DFT results

formula & symmetry & case & theory & result \\
\hline
Al$_{3}$CoRu$_{2}$ & P4/mmm & (101) surface, 13.9 Å thick layer & DFT (LDA) & density of states within about 0.2 eV of the Fermi energy 0.804 states/eV per atom \\
AsNi$_{5}$Zn$_{2}$ & I4/mmm & (100) surface, 5.4 Å thick layer & r2SCAN+rVV10 & density of states within about 0.2 eV of the Fermi energy 0.878 states/eV per atom \\
Fe$_{3}$Sb$_{2}$Ti$_{2}$ & R3m & As$_{Sb}$ (13-fold site), 1 out of 8 & MGGAC & calculated maximum gap around the Fermi energy 1.149 eV; calculated HOMO-LUMO gap 1.149 eV \\
Al$_{4}$SiSnTe$_{2}$ & I-4 & - & hybrid DFT (HSE06) & arithmetic mean of the Voigt and Reuss shear moduli 29.48 GPa; modulus of elasticity (Hill average) 74.42 GPa; E$_{mix}$ (ref. Al$_{2}$SiTe and Al$_{2}$SnTe, both I-42d) 8.134 meV/atom; Voigt-Reuss-Hill Poisson ratio ν$_{VRH}$ 0.262; longitudinal sound velocity v$_{l}$ (polycrystalline) 4.938 km s⁻¹; polycrystalline transverse sound velocity 2.803 km s⁻¹ \\